Within DFT-r2SCAN, interstitial O near the interface of Al2O3 on cation-terminated In0.5Ga0.5As(001) (0.7 Å into the In0.5Ga0.5As from interface 2, the lower cation-terminated (001) face of In0.5Ga0.5As against Al2O3, bonded to 1 As + 1 In at charge +2, bonded to 1 Al + 1 Ga + 1 In at charge -2) (remark: one site in one model; one charge is only metastable; includes a wider rearrangement of the stack; the defect moves or rebonds away from this site; not converged with the cell's size; its depth differs with its charge; the same calculation in HSE06 missed its lab check) is found to have a Fermi level position above the In$_{0.5}$Ga$_{0.5}$As VBM where the stable charge state changes between 0 and -1 of 0.56 eV.